DFT results

compound, space group, functional, remark, electron effective mass [m₀]
monoclinic C5H5ClISb, No. 11, rVV10, doubtful, 0.96